We ran LDA on r2SCAN+rVV10 geometries on a free-standing (111) film of 5 cation layers cut from polar orthorhombic (Pca21) HfO2 (polar axis c, with 1 × (O replaced by 2 Cl) on each face per 45 Å² cell) (remark: not checked against measurements; includes the effect of the field from its faces' net charge) and found that its excess energy normalised to surface area, averaged over both sides, taking the crystal and free HCl and H2O at 0 K as zero is 0.989 J/m², its relative energy (references: monoclinic P21/c bulk, free HCl and free H2O, 0 K) is 325.7 meV per cation and its E_sub per substitution of 2 Cl for one O on the pristine slab, using HCl and producing H2O (negative when energetically favoured) is -1.907 eV.